When hexagonal Cd3S2Te (10-10) (P63mc) (thickness t = 3.7 Å) is calculated with r2SCAN+rVV10, the surface energy is 0.36 J m-2.
When the (101) surface of CaCo2Sn2 (I4/mmm) (3.9 Å film) is calculated with BEEF-vdW (remark: doubtful: it includes the strain energy of another functional's geometry), the surface energy is 0.91 J m-2.